At the hybrid DFT (HSE06) level, an O vacancy near the interface of SiO2 on the polar faces of 4H-SiC (model 3) (0.6 Å into the amorphous SiO2 from interface 2, the C face, (000-1), of 4H-SiC against SiO2, at a site bonded to 1 C + 1 Si) (remark: one site in one model; one charge is only metastable; not converged with the cell's size; this method missed its lab check) shows a vertical transition level for charge +2 to +1 above the VBM of 4H-SiC of 0.10 eV, a Franck-Condon relaxation energy in charge state +1 after the vertical transition from +2 of 0.40 eV and a mass-weighted structural difference between the equilibrium geometries in charge states +2 and +1 of 1.0 amu^½ Å.